ilmenite-type ZnGeO3 (R-3) / DFT-r2SCAN / pressure coefficient dν/dP of the highest optical mode at Γ: 4.29 cm⁻¹ per GPa / mode Grüneisen parameter of the highest-frequency zone-center phonon: 1.16 / pressure coefficient of the highest-frequency Raman-active mode: 4.29 cm⁻¹ per GPa / lowest mode Grüneisen parameter among Γ-point phonons above 50 cm⁻¹: 0.59 / bulk modulus under hydrostatic pressure: 191 GPa / maximum zone-center phonon frequency without the nonanalytic correction: 708 cm^-1
monoclinic samarium orthoniobate (P2/c) / DFT-r2SCAN / formation energy: -3.43 eV/atom